We ran PBEsol on ordered Mg0.4Cd0.2Zn0.4Te (space group I-4m2) and found that its elastic stiffness c13 is 35.38 GPa, its elastic stiffness c33 is 57.06 GPa, its elastic stiffness c44 is 20.32 GPa, its Poisson's ratio (Voigt–Reuss–Hill average) is 0.334, its longitudinal acoustic velocity (polycrystalline average) is 3.576 km s⁻¹ and its polycrystalline transverse sound velocity is 1.785 km s⁻¹.
When a Br-for-S substitution in WC-type hafnium monosulfide (1 of 18 replaced) is calculated with PBEsol, the density of states within about 0.4 eV of the Fermi energy is 0.254 states/eV per atom.
When SrPtTeO6 (space group P312) is calculated with TM, the harmonic mean of the directional hole effective masses is 3.203 mₑ.
We ran HSE06 on a Re-for-Mo substitution (next to 2 Mo, 8 Pt and 2 W) in ordered W0.5Mo0.5Pt (space group Pm) (1 of 8 replaced) and found that its density of states within about 0.4 eV of the Fermi energy is 0.546 states/eV per atom.
When a Se-for-N substitution (2-fold site) in calcium nitride (CaN6) (space group Fddd) (1 of 36 replaced) is calculated with r2SCAN+rVV10, the ΔE_sub is 3.61 eV.
We ran HSE06 on a neutral vacant S site (site 3 of 4) in mercury zinc sulfide (HgZn2S3) (space group Pmm2) (48-atom simulation cell) and found that its calculated largest spacing between adjacent energy levels near the Fermi level is 2.424 eV and its calculated energy separation between the highest filled and lowest empty states is 2.424 eV.
When BiSb3Te3 (space group C2/m) is calculated with r2SCAN+D3(BJ), the cell length a is 7.512 angstrom, the unit-cell edge length b is 4.338 angstrom and the c is 28.33 angstrom.
When GaIn6P3As4 (space group R3m) is calculated with PBEsol+D3(BJ) (remark: doubtful: it includes the strain energy of another functional's geometry), the E_form is -0.14 eV atom⁻¹.
We ran PET-OMAD-S (machine-learned potential) on a Sc-for-Hf substitution in hafnium molybdenum germanide (HfMoGe) (space group P31m) (1 of 9 replaced) and found that its ΔE_sub is 0.36 eV.
We ran SCAN+rVV10 on a neutral Mg-on-Zn antisite in Mg7Zn (space group P-6m2) (48-atom cell) (remark: doubtful) and found that its density of states within about 0.4 eV of the Fermi energy is 0.318 states/eV per atom.
We ran HSE06 on ordered ZnSn0.5Si0.5N2 (space group Pmn21) and found that its calculated VBM–CBM gap is 2.57 eV.
When intermetallic Mg2La3In (space group P4/mmm) is calculated with MS1, the density of states within about 0.2 eV of the Fermi energy is 1.149 states/eV per atom.